{"compound": "TiGe3O8", "space_group": "#12", "system": "N(O) (site 2 of 3), 4.17% N", "method": "DFT-PBEsol", "remark": "doubtful", "largest spin moment on one atom [μB]": 0.306}